First-principles data

Calculations on a hydroxyl's O at interstitial H (charge +1) in indium zinc oxide (amorphous, 5 In per 1 Zn) with HSE06 on r²SCAN geometries (remark: such values missed their lab check; a learned potential made the glass; some sites include a lasting rearrangement of the glass) yield a mean absolute ¹⁷O NQCC (C_Q) of 28 oxygen sites of 4.96 MHz, a minimum magnitude of the ¹⁷O quadrupolar coupling constant C_Q over 28 sites of 2.82 MHz, a maximum magnitude of the ¹⁷O quadrupolar coupling constant C_Q over 28 sites of 6.73 MHz, a 1σ dispersion in the magnitude of C_Q (e²qQ/h) for ¹⁷O over 28 sites of 1.01 MHz, a 6-site mean of the magnitude of C_Q = eQV_zz/h for O-17 bound to 2 In and 1 Zn of 5.00 MHz and an average of abs(C_Q) for oxygen-17 over the 17 sites where it is bound to 3 In of 4.85 MHz.
Calculations on the O atom (of those within 4 Å) whose 1s level changes most at an O vacancy (charge 0) in gallium zinc oxide (amorphous, 2 Ga per 1 Zn) with LAK on r²SCAN geometries (remark: such values missed their lab check; a learned potential made the glass; some sites include a lasting rearrangement of the glass) yield a mean absolute ¹⁷O NQCC (C_Q) of 32 oxygen sites of 4.67 MHz, a minimum magnitude of the ¹⁷O quadrupolar coupling constant C_Q over 32 sites of 1.97 MHz, a maximum magnitude of the ¹⁷O quadrupolar coupling constant C_Q over 32 sites of 6.71 MHz, a 1σ dispersion in the magnitude of C_Q (e²qQ/h) for ¹⁷O over 32 sites of 1.03 MHz, a 11-site mean of the magnitude of C_Q = eQV_zz/h for O-17 bound to 2 Ga and 1 Zn of 5.03 MHz and an average of abs(C_Q) for oxygen-17 over the 13 sites where it is bound to 3 Ga of 4.91 MHz.
With LAK on r²SCAN geometries, we obtain for the O atom (of those within 4 Å) whose 1s level changes most at interstitial H (charge -1) in indium zinc oxide (amorphous, 1 In per 5 Zn) (remark: such values missed their lab check; a learned potential made the glass; some sites aren't minima in HSE06; some sites include a lasting rearrangement of the glass; most sites probably have a lower form) a mean absolute ¹⁷O NQCC (C_Q) of 24 oxygen sites of 2.57 MHz, a minimum magnitude of the ¹⁷O quadrupolar coupling constant C_Q over 24 sites of 1.34 MHz, a maximum magnitude of the ¹⁷O quadrupolar coupling constant C_Q over 24 sites of 5.13 MHz, a 1σ dispersion in the magnitude of C_Q (e²qQ/h) for ¹⁷O over 24 sites of 0.90 MHz, a 3-site mean of the magnitude of C_Q = eQV_zz/h for O-17 bound to 1 In and 2 Zn of 2.75 MHz and a 8-site mean of the magnitude of C_Q = eQV_zz/h for O-17 bound to 1 In and 3 Zn of 2.49 MHz.
With r2SCAN, we obtain for the O atom (of those within 4 Å) whose 1s level changes most at an O vacancy holding one H (charge +1) in gallium zinc oxide (amorphous, 5 Ga per 1 Zn) (remark: such values missed their lab check; a learned potential made the glass; some sites include a lasting rearrangement of the glass) a mean absolute ¹⁷O NQCC (C_Q) of 24 oxygen sites of 5.08 MHz, a minimum magnitude of the ¹⁷O quadrupolar coupling constant C_Q over 24 sites of 2.93 MHz, a maximum magnitude of the ¹⁷O quadrupolar coupling constant C_Q over 24 sites of 6.79 MHz, a 1σ dispersion in the magnitude of C_Q (e²qQ/h) for ¹⁷O over 24 sites of 0.93 MHz, a 9-site mean of the magnitude of C_Q = eQV_zz/h for O-17 bound to 2 Ga and 1 Zn of 5.07 MHz and an average of abs(C_Q) for oxygen-17 over the 12 sites where it is bound to 3 Ga of 5.32 MHz.
With HSE06 on r²SCAN geometries, we obtain for a hydroxyl's O at interstitial H (charge -1; with two electrons trapped on metals) in amorphous Ga-Zn oxide (Ga:Zn = 1:2) (remark: such values missed their lab check; a learned potential made the glass; some sites may ionize in a larger cell; some sites aren't minima in HSE06; most sites include a lasting rearrangement of the glass; most sites are probably less stable than at charge +1) a mean absolute ¹⁷O NQCC (C_Q) of 32 oxygen sites of 5.79 MHz, a minimum magnitude of the ¹⁷O quadrupolar coupling constant C_Q over 32 sites of 2.83 MHz, a maximum magnitude of the ¹⁷O quadrupolar coupling constant C_Q over 32 sites of 7.35 MHz, a 1σ dispersion in the magnitude of C_Q (e²qQ/h) for ¹⁷O over 32 sites of 1.25 MHz, an average of abs(C_Q) for oxygen-17 over the 3 sites where it is bound to 2 Ga of 6.61 MHz and a 5-site mean of the magnitude of C_Q = eQV_zz/h for O-17 bound to 1 Ga and 1 Zn of 6.35 MHz.
Calculations on the O atom (of those within 4 Å) whose 1s level changes most at an O vacancy (charge 0) in amorphous In-Ga-Zn oxide (In:Ga:Zn = 2:1:3) with LAK on r²SCAN geometries (remark: such values missed their lab check; a learned potential made the glass; some sites may ionize in a larger cell; some sites include a lasting rearrangement of the glass) yield a mean absolute ¹⁷O NQCC (C_Q) of 27 oxygen sites of 2.90 MHz, a minimum magnitude of the ¹⁷O quadrupolar coupling constant C_Q over 27 sites of 1.54 MHz, a maximum magnitude of the ¹⁷O quadrupolar coupling constant C_Q over 27 sites of 5.28 MHz, a 1σ dispersion in the magnitude of C_Q (e²qQ/h) for ¹⁷O over 27 sites of 1.12 MHz, a 3-site mean of the magnitude of C_Q = eQV_zz/h for O-17 bound to 2 In and 1 Ga of 3.60 MHz and a 4-site mean of the magnitude of C_Q = eQV_zz/h for O-17 bound to 2 In and 2 Zn of 2.50 MHz.
Calculations on the O atom (of those within 4 Å) whose 1s level changes most at an O vacancy holding two H (charge 0) in a-In–Ga–Zn–O with cation ratio In:Ga:Zn = 1:4:1 with HSE06 on r²SCAN geometries (remark: such values missed their lab check; a learned potential made the glass; some sites include a lasting rearrangement of the glass) yield a mean absolute ¹⁷O NQCC (C_Q) of 8 oxygen sites of 3.56 MHz, a minimum magnitude of the ¹⁷O quadrupolar coupling constant C_Q over 8 sites of 1.20 MHz, a maximum magnitude of the ¹⁷O quadrupolar coupling constant C_Q over 8 sites of 6.54 MHz and a 1σ dispersion in the magnitude of C_Q (e²qQ/h) for ¹⁷O over 8 sites of 1.65 MHz.
Calculations on the O atom (of those within 4 Å) whose 1s level changes most at an O vacancy (charge 0) in a-In–Ga–Zn–O with cation ratio In:Ga:Zn = 1:1:4 with r2SCAN (remark: such values missed their lab check; a learned potential made the glass; some sites may ionize in a larger cell; some sites include a lasting rearrangement of the glass) yield a size of the quadrupole coupling C_Q of ¹⁷O, mean over the 3 sites where it's bonded to 1 In, 1 Ga and 2 Zn of 2.73 MHz and an average of abs(C_Q) for oxygen-17 over the 5 sites where it is bound to 4 Zn of 1.94 MHz.